Calculated properties

CaTiGeO5 [Cc] was studied in HSE06, where its magnetization M equals 0.00 Bohr magnetons per atom.
CuS [P-3m1] was studied in r2SCAN, where its magnetization M equals 0.00 Bohr magnetons per atom.
CrB-type strontium monosilicide [Cmcm] was studied in rev-vdW-DF2, where its magnetization M equals 0.00 Bohr magnetons per atom.
Ca4LaN3 [R-3m] was studied in r2SCAN, where its magnetization M equals 0.00 Bohr magnetons per atom.
I6PbTe [R3] was studied in rev-vdW-DF2, where its magnetization M equals 0.00 Bohr magnetons per atom.
AlO6SeY [P312] was studied in r2SCAN, where its magnetization M equals 0.00 Bohr magnetons per atom.
Within r2SCAN, B2F4O2Pb [P1] is found to have a magnetization M of 0.00 Bohr magnetons per atom.
Within r2SCAN+rVV10, Au4SrZn [P-6m2] is found to have a magnetization M of 0.00 Bohr magnetons per atom.
Within r2SCAN, Hf2KO6Sb [R3m] is found to have a magnetization M of 0.00 Bohr magnetons per atom.
Within r2SCAN, RbAlW2O8 (rubidium aluminum tungstate) [P-3m1] is found to have a magnetization M of 0.00 Bohr magnetons per atom.
Within r2SCAN, GeLiPtY [F-43m] is found to have a magnetization M of 0.00 Bohr magnetons per atom.
Within r2SCAN+rVV10, SnCl2·H2O [P2_12_12_1] is found to have a magnetization M of 0.00 Bohr magnetons per atom.